* Y4HfZr3O14 (R-3m), +3% biaxial strain in the (0001) plane, other dimensions held: WC calculated Eg (direct) 2.997 eV
* Ni3Cu7 (Cm): PET-OMat-S (machine-learned potential) VRH shear modulus G 60.19 GPa, Young's modulus (Voigt–Reuss–Hill average) 160.7 GPa, polycrystalline Poisson's ratio ν (Hill average) 0.335, longitudinal acoustic velocity (polycrystalline average) 5.181 km s⁻¹, transverse sound velocity vt of the polycrystalline aggregate 2.583 km s⁻¹, ΘD (elastic) 383.1 K